Computed values

With PET-OMAD-S (machine-learned potential), we obtain for HfZrTi2O8 (Pm) a volume per atom of 18 Å^3/atom.
Calculations on ordered Zr0.5Ti0.5Si (Pmmm) with PET-OMat-S (machine-learned potential) yield a Voigt–Reuss–Hill shear modulus of 34.19 GPa, a Young's modulus E in the Hill approximation of 93.30 GPa, a Voigt-Reuss-Hill Poisson ratio ν_VRH of 0.364, an isotropic aggregate V_P of 5.709 km/s, a transverse sound velocity v_t of the polycrystalline aggregate of 2.637 km/s and an elastic Debye temperature θ_D of 347.5 K.